Computed values

r²SCAN gives orthorhombic LaAgPt2Zn2 [Cccm, no. 66] a density of 11.50 g/cm3, a mean nearest-neighbour (NN) spacing of 2.700 Å, an a-axis lattice constant of 5.564 Å, a b lattice parameter of 9.753 Å, a c-axis length of 8.170 Å and an average Zn-site bond length (6 nearest neighbors) of 2.605 Å.
r2SCAN+D3(BJ) predicts that CdSnS3 [R-3] has a density of 4.941 g/cm3, a mean nearest-neighbour (NN) spacing of 2.543 Å, an a-axis lattice constant of 6.550 Å, a c-axis length of 17.76 Å and an average Cd-site bond length (3 nearest neighbors) of 2.557 Å.
r²SCAN predicts that Zr2InGa [P4/mmm] has a density of 7.519 g/cm3, a mean nearest-neighbour (NN) spacing of 2.958 Å, an a-axis lattice constant of 3.084 Å, a c-axis length of 8.522 Å and an average Zr-site bond length (12 nearest neighbors) of 3.063 Å.
r²SCAN predicts that monoclinic MgSbS2I [C2/m, no. 12] has a density of 4.330 g/cm3, a mean nearest-neighbour (NN) spacing of 2.594 Å, an a-axis lattice constant of 13.19 Å, a b lattice parameter of 3.949 Å, a c-axis length of 9.939 Å and a conventional-cell β of 92.78 degrees.